Crystal  System  Method  Remark  Result
2H-MoSe2:As (P63/mmc, 6.25% Se-site substitution, [As] = 2.0×10²¹ cm⁻³)  bulk layered host at its undoped r2SCAN+rVV10 lattice constants, regularly spaced neutral dopants, without spin-orbit effects  r2SCAN on r2SCAN+rVV10 geometries  the same calculation in HSE06 missed its lab check  calculated doping-induced change in the separation of the host-like conduction and valence band edges -0.209 eV
amorphous phase of InGaZnO4 (270 K/ps quench)  In atom (neighbours O at 2.06, 2.15, 2.19, 2.20, 2.21 and 2.37 Å; nearest metal Ga at 3.09 Å; 3.48 Å from the defect) at interstitial H (charge 0; as H on metal; nearest metals Zn at 1.7 Å, Ga at 2.4 Å, Zn at 2.5 Å, Ga at 2.8 Å and In at 3.0 Å)  HSE06 on r2SCAN geometries  a learned potential made the glass; the structure isn't a minimum in HSE06; this method's Ga and In couplings were 30 to 70% too small in two measured radicals; the isotropic part lacks core polarization; this form is never the stable one in HSE06  isotropic part of the ¹¹⁵In hyperfine tensor -36.0 MHz; A_min(¹¹⁵In) (hyperfine principal value of smallest magnitude) -35.0 MHz; ¹¹⁵In A-tensor principal value (middle by absolute value) -36.4 MHz; principal hyperfine parameter A_ii of ¹¹⁵In (largest in magnitude) -36.7 MHz
gas-phase ligand exchange Ir(acac)(cod) + AlH3 → IrH(cod) + AlH2(acac)  acac: acetylacetonate, cod: 1,5-cyclooctadiene  transition-state theory with Eckart tunneling on PBE0-D3(BJ)//ωB97X-D3(BJ)  not checked against measurements; in ωB97M-V at 300 °C it's limited by collisions, so only an upper bound; overstated, as the saddle lies below the reactants; the pair may be trapped as a complex  log10 of the high-pressure-limit rate constant (cm³ molecule⁻¹ s⁻¹) at 100 °C -9.4; log10 of the high-pressure-limit rate constant (cm³ molecule⁻¹ s⁻¹) at 200 °C -9.3; log10 of the high-pressure-limit rate constant (cm³ molecule⁻¹ s⁻¹) at 300 °C -9.3; log10 of the high-pressure-limit rate constant (cm³ molecule⁻¹ s⁻¹) at 400 °C -9.3
Pt adatom on Al/Pt-terminated fluorite PtAl2(110)  unreconstructed  RPBE  not checked against measurements; this ideal face wouldn't be stable in equilibrium  effective formation energy E_f,eff at T = 300 °C, referenced to the stoichiometric bulk 0.11 eV